Computed values

[r2SCAN] Au3Bi5Sb [P31m], (10-10) surface, 11.7 Å film: density of states within about 0.2 eV of the Fermi energy = 0.478 states/eV per atom
[r2SCAN] Ga4Ir2Sc3(100) [C2/m], 8.5 Å film: density of states within about 0.2 eV of the Fermi energy = 0.664 states/eV per atom